DFT results

1. Al8Mo3 [C2/m], Al on Mo's site paired with one Mo vacancy, unit cell angle β = 101°: r²SCAN (remark: not checked against measurements; a lower path may exist; uses lower magnetic states in which it wasn't relaxed) migration volume (along b) 3.6 Å³, Vineyard attempt frequency (along b) 660 THz, magnitude of the saddle's imaginary frequency (along b) 2.8 THz
2. Ru2Si [Pnma], V_{Ru} center: r²SCAN (remark: not checked against measurements) migration volume (along a) 3.5 Å³, Vineyard attempt frequency (along a) 3.2 THz, magnitude of the saddle's imaginary frequency (along a) 3.7 THz
3. Zr2Si [I4/mcm], interstitial Si: r²SCAN (remark: not checked against measurements) migration volume (along c) -1.3 Å³, Vineyard attempt frequency (along c) 7.2 THz, magnitude of the saddle's imaginary frequency (along c) 3.1 THz
4. NiAl [Pm-3m], V_{Al} center: r²SCAN (remark: not checked against measurements; its lowest form is Ni vacancy plus Ni on Al's site) migration volume 6.3 Å³, Vineyard attempt frequency 9.5 THz, magnitude of the saddle's imaginary frequency 5.0 THz
5. PtAl [P213], V_{Al} center: r²SCAN (remark: not checked against measurements) migration volume 4.4 Å³, Vineyard attempt frequency 3.3 THz, magnitude of the saddle's imaginary frequency 3.1 THz
6. TiSi2 [Cmcm], Ti-Si divacancy: r²SCAN (remark: not checked against measurements; a lower path may exist) migration volume (along b) 3.6 Å³, Vineyard attempt frequency (along b) 110 THz, magnitude of the saddle's imaginary frequency (along b) 5.0 THz
7. HfAl [Cmcm], Hf on Al's site paired with one Al vacancy: r²SCAN (remark: not checked against measurements; uses lower magnetic states in which it wasn't relaxed) migration volume (along a) 4.4 Å³, Vineyard attempt frequency (along a) 7.3 THz, magnitude of the saddle's imaginary frequency (along a) 3.3 THz
8. Mo3Al [Pm-3n], Mo-Al divacancy: r²SCAN (remark: not checked against measurements; a lower path may exist) migration volume 2.4 Å³, Vineyard attempt frequency 7.2 THz, magnitude of the saddle's imaginary frequency 4.4 THz
9. Pd2Al3 [P-3m1], Al on Pd's site paired with one Pd vacancy: r²SCAN (remark: not checked against measurements; a lower path may exist) migration volume (in the basal plane) 2.4 Å³, Vineyard attempt frequency (in the basal plane) 33 THz, magnitude of the saddle's imaginary frequency (in the basal plane) 1.9 THz
10. PdSi [Pnma], Si_{i} center: r²SCAN (remark: not checked against measurements; its lowest form is Si on Pd's site plus Pd interstitial) migration volume (along c) -2.6 Å³, Vineyard attempt frequency (along c) 190 THz, magnitude of the saddle's imaginary frequency (along c) 1.8 THz
11. Al3Y [P63/mmc], Y vacancy: r²SCAN (remark: not checked against measurements; a lower path may exist) migration volume (along c) 6.4 Å³, magnitude of the saddle's imaginary frequency (along c) 2.6 THz
12. ScSi [Cmcm], Sc-Si divacancy: r²SCAN (remark: not checked against measurements; uses lower magnetic states in which it wasn't relaxed) migration volume (along c) -3.7 Å³, Vineyard attempt frequency (along c) 64 THz, magnitude of the saddle's imaginary frequency (along c) 2.2 THz